DFT-PBEsol gives titanium on Si sites in the tetragonal MoSi2(110) / Ta-terminated WC-type TaN(0001) coincidence interface (solute coverage 1 atom per 0.71 nm², 4:9 coincidence cell, 0.1° rotation, TaN strained 2.8% and 2.5%) (remark: not checked against measurements; an idealized interface, with no sites tried inside the TaN) an impurity segregation energy at the most favourable site with respect to a substitutional lattice site in bulk MoSi2 (negative = exothermic) of -1.07 eV. a mean-field microkinetic model on rev-vdW-DF2 (worse than guessing on published processes) gives thermal ALD of CoAl on Al/Co-terminated CoAl(110) from Co(tmeda)Cl2, then AlH3(N(CH3)3) (doses: 10 Pa for 2 s then 100 Pa for 10 s, with 5 s purges, tmeda: tetramethylethylenediamine) (remark: this model missed its lab check; the model has no sink for the precursor's carbon, so any that stays limits growth; by-products leave only because the model's crowding weakens their binding; the cycles deposit an excess of the co-reactant's metal, off the film's composition, with solid AlN favoured; the co-reactant alone keeps depositing its own metal) a net GPC (Al, 300 °C) of 1.7e+06 atoms/nm² and a net GPC (Co, 300 °C) of 1.0 atoms/nm². RPBE//rev-vdW-DF2 predicts that Al(CH3)ClI adsorbed on Al-terminated D023-ZrAl3(110) (remark: the same calculation in rev-vdW-DF2 missed its lab check; some starts fell apart, so it may be short-lived) has an energy of adsorption (negative = exothermic) of -1.13 eV and an E_form (ref. Al(s), CH4(g), HCl(g), HI(g), H2(g)) of -2.45 eV. HSE06 ΔSCF on r2SCAN geometries predicts that a Ga atom (with a share of the trapped electrons; neighbours O at 1.88, 1.88 and 1.95 Å; nearest metal Ga at 2.43 Å; 2.11 Å from the defect) at an O vacancy holding one H (charge -1; as H on metal; the missing O was bonded to 1 Ga and 3 Zn; nearest metals Zn at 1.9 Å, Zn at 2.0 Å, Ga at 2.1 Å, Zn at 2.7 Å and Ga at 2.8 Å) in amorphous In-Ga-Zn-O (In:Ga:Zn = 1:3:6) (remark: not checked against measurements; a learned potential made the glass; metals trap two of the electrons, and in HSE06 such forms are almost never as stable as charge +1; without the cell's charged background, about 0.2 eV higher per unit of positive charge) has a Ga 2p chemical shift in binding energy, referenced to the average of all Ga sites in the defect-free film of -0.46 eV. r2SCAN+rVV10 gives a 3-atom Co cluster on bare monoclinic ZrO2(-111) (lowest flat-lying form) a minimum Co–Co distance within the cluster of 2.27 Å, a shortest adsorbate–O(surface) distance of 1.96 Å, a net Bader charge of the cluster of 0.44 e, a cluster net spin magnetic moment from Hirshfeld analysis of 5.4 Bohr magnetons and an E_adh (vs. isolated cluster at its as-adsorbed geometry, positive if bound) of 4.61 eV. ωB97M-V/SMD//B3LYP-D4 gives the aqueous reaction HF + SiH(OH)(GeH3)2 → SiHF(GeH3)2 + H2O (undissociated molecules at 1 mol/L in pure water, no explicit solvent) (remark: checked against only a few measurements; the continuum hydrates HF too weakly) a Gibbs free energy of reaction at 25 °C of -32.8 kJ/mol and an electronic reaction energy of -41.2 kJ/mol. HSE06 on r2SCAN geometries predicts that an In atom (bonded to 5 O and 1 H; to 6 O without the defect; 2.20 Å from the defect) at an O vacancy holding one H (charge +1; as H on metal; the missing O was bonded to 4 In; nearest metals In at 2.0 Å, In at 2.1 Å, In at 2.2 Å, In at 2.9 Å and In at 3.5 Å) in amorphous In2O3 (remark: such values missed their lab check, which had only other elements; a learned potential made the glass) has a C_Q(¹¹⁵In) of -227 MHz. DFT (r2SCAN) gives Cl trapped at a vacancy in Hf (P63/mmc) (vacancies in equilibrium, under 1 bar each of HCl and H2, if no compound forms) (remark: not checked against measurements) a log₁₀ ceq (dissolved Cl atoms per host atom, T = 100 °C) of -26.2, a log₁₀ ceq (dissolved Cl atoms per host atom, T = 400 °C) of -16.4 and a log₁₀ ceq (dissolved Cl atoms per host atom, T = 800 °C) of -11.7.